When a (110)-oriented surface of Ir-Rh-Ni-Al compound IrRhNiAl$_{3}$ [P4mm] (8.4-Å-thick slab) is calculated with PBE, the average nearest-neighbor distance ⟨d$_{NN}$⟩ is 2.519 Å, the film thickness t from the outermost nuclear positions is 6.600 Å and the shortest nearest-neighbor distance is 2.433 Å.
We ran MACE-MPA-0 (machine-learned potential) on MnRuP2 [Pmc21] and found that its softest optical mode frequency at q = 0 (negative if unstable) is 117.7 cm-1.
When Co on a lattice site (Co$_{Os}$) in Os [P6$_{3}$/mmc] (1 out of 36) is calculated with SevenNet-0 (machine-learned potential), the substitution energy is 0.56 eV.
When BaCaSn2O6 [Fm-3m] is calculated with MACE-MPA-0 (machine-learned potential), the modulus of rigidity (Hill average) is 85.26 GPa, the Young's modulus E in the Hill approximation is 213.4 GPa, the maximum zone-centre vibrational frequency of the computational cell is 756.5 cm-1, the isotropic Poisson ratio (VRH) is 0.251, the longitudinal wave speed c$_{L}$ in a polycrystal is 6.525 km/s and the polycrystalline transverse sound velocity is 3.761 km/s.
We ran HSE06@PBE on the (110) surface of Zn2GeO4 [I-42d] (7.6 Å film) and found that its calculated energy gap is 3.97 eV. When bulk Zn2GeO4 (willemite, R-3) is measured, the band gap is 4.6 eV.
We ran LDA on the (11$\bar{2}$0) 2H-InAs surface (8.7-Å-thick slab) (remark: doubtful: it includes the strain energy of another functional's geometry) and found that its surface formation energy is 0.55 J/m^2. Experimentally, InAs (F-43m) has a surface energy of 0.43 J/m² (single crystal, (110) face, indentation).
We ran PBEsol on the Fe-Co-Ni compound Fe$_{5}$Co$_{4}$Ni [P4/mmm] and found that its near-Fermi-level density of states (DOS, window half-width ≈ 0.4 eV) is 0.917 states/eV per atom, its electron spin polarization in an energy window around E$_{F}$ is -64.95 % and its maximum spin magnetic moment on a single atom is 2.715 μB.
We ran MACE-MPA-0 (machine-learned potential) on cadmium copper aluminum oxide (CdCuAl$_{4}$O$_{8}$) [F$\bar{4}$3m] and found that its modulus of rigidity (Hill average) is 67.61 GPa, its Young's modulus E in the Hill approximation is 178.8 GPa, its maximum zone-centre vibrational frequency of the computational cell is 767.2 cm-1, its energy relative to the composition-weighted average of CuAl$_{2}$O$_{4}$ and CdAl$_{2}$O$_{4}$ in their Fd$\bar{3}$m forms is 4.915 meV per atom, its isotropic Poisson ratio (VRH) is 0.322 and its longitudinal wave speed c$_{L}$ in a polycrystal is 7.387 km/s.
We ran PBEsol on the (11-20) surface of CoPdNi [P3m1] (6.5 Å film) and found that its near-Fermi-level density of states (DOS, window half-width ≈ 0.2 eV) is 1.182 states/eV per atom, its electron spin polarization in an energy window around E$_{F}$ is -66.73 % and its maximum spin magnetic moment on a single atom is 1.991 μB.
We ran optB86b-vdW on the (11$\bar{2}$0) Ba$_{2}$OS surface [R$\bar{3}$m] (8.3-Å-thick slab) and found that its calculated energy gap is 1.97 eV.
When a neutral H interstitial in spinel CdIn2O4 [Fd-3m] (28-atom cell, from the pure elements) is calculated with PBE, the E$_{form}$ is 0.48 eV.
When Rb2N2O3SeS2 [Pm] is calculated with PBEsol (remark: doubtful), the hole effective mass m$_{h}$* harmonically averaged over directions is 2.725 mₑ.